Calculated properties

We ran DFT (PBEsol) on Te8Se in C2 and found that its average distance from the Se site to its 2 nearest neighbors is 2.689 Å. When In2Au2O3Se3 in C2 is calculated with DFT (PBEsol), the average distance from the Se site to its 2 nearest neighbors is 2.407 Å.